Computed values

Formula & Symmetry & Theory & Result \\
\hline
LuOs2Si2 & I4/mmm & DFT-r2SCAN & zz component of the Lu electric-field-gradient tensor in its principal axis system -22.1 ×10²¹ V/m²; electric field gradient asymmetry η at the lutetium nucleus 0.00; magnitude of e²qQ/h at the Lu site 1865 MHz; highest nuclear quadrupole resonance frequency of lutetium 400 MHz; zz component of the Si electric-field-gradient tensor in its principal axis system 1.08 ×10²¹ V/m²; electric field gradient asymmetry η at the silicon nucleus 0.00 \\
Zr4TiCo & P4/mcc & DFT-r2SCAN & zz component of the Zr electric-field-gradient tensor in its principal axis system 8.11 ×10²¹ V/m²; electric field gradient asymmetry η at the zirconium nucleus 0.20; magnitude of e²qQ/h at the Zr site 34.5 MHz; highest nuclear quadrupole resonance frequency of zirconium 10.3 MHz; zz component of the Ti electric-field-gradient tensor in its principal axis system -4.39 ×10²¹ V/m²; electric field gradient asymmetry η at the titanium nucleus 0.00 \\
BaNiCr2O8 & R-3 & r²SCAN+U & zz component of the Ba electric-field-gradient tensor in its principal axis system 3.10 ×10²¹ V/m²; electric field gradient asymmetry η at the barium nucleus 0.00; magnitude of e²qQ/h at the Ba site 17.7 MHz; highest nuclear quadrupole resonance frequency of barium 8.84 MHz; zz component of the Ni electric-field-gradient tensor in its principal axis system 0.079 ×10²¹ V/m²; electric field gradient asymmetry η at the nickel nucleus 0.00 \\
InWO4F & C2/m & DFT-r2SCAN & zz component of the In electric-field-gradient tensor in its principal axis system 3.59 ×10²¹ V/m²; electric field gradient asymmetry η at the indium nucleus 0.17; magnitude of e²qQ/h at the In site 67.0 MHz; highest nuclear quadrupole resonance frequency of indium 11.1 MHz; zz component of the W electric-field-gradient tensor in its principal axis system -4.05 ×10²¹ V/m²; electric field gradient asymmetry η at the tungsten nucleus 0.37 \\
Ca2YAgAu2In3 & Amm2 & DFT-r2SCAN & zz component of the Ca electric-field-gradient tensor in its principal axis system 1.02 ×10²¹ V/m²; electric field gradient asymmetry η at the calcium nucleus 0.67; magnitude of e²qQ/h at the Ca site 1.01 MHz; highest nuclear quadrupole resonance frequency of calcium 0.206 MHz; zz component of the Y electric-field-gradient tensor in its principal axis system 3.03 ×10²¹ V/m²; electric field gradient asymmetry η at the yttrium nucleus 0.41 \\
C13H14ClNO2S2 & P21 & r²SCAN+rVV10 & zz component of the N electric-field-gradient tensor in its principal axis system -7.41 ×10²¹ V/m²; electric field gradient asymmetry η at the nitrogen nucleus 0.12; magnitude of e²qQ/h at the N site 3.66 MHz; highest nuclear quadrupole resonance frequency of nitrogen 2.85 MHz; zz component of the Cl electric-field-gradient tensor in its principal axis system 34.2 ×10²¹ V/m²; electric field gradient asymmetry η at the chlorine nucleus 0.12 \\
LaBi2O4I & P4/mmm & DFT-r2SCAN & zz component of the La electric-field-gradient tensor in its principal axis system -10.4 ×10²¹ V/m²; electric field gradient asymmetry η at the lanthanum nucleus 0.00; magnitude of e²qQ/h at the La site 51.9 MHz; highest nuclear quadrupole resonance frequency of lanthanum 11.1 MHz; zz component of the Bi electric-field-gradient tensor in its principal axis system -15.8 ×10²¹ V/m²; electric field gradient asymmetry η at the bismuth nucleus 0.00 \\
Ba2Ga5Ge3 & P-4m2 & DFT-r2SCAN & zz component of the Ba electric-field-gradient tensor in its principal axis system 1.31 ×10²¹ V/m²; electric field gradient asymmetry η at the barium nucleus 0.45; magnitude of e²qQ/h at the Ba site 7.47 MHz; highest nuclear quadrupole resonance frequency of barium 3.86 MHz \\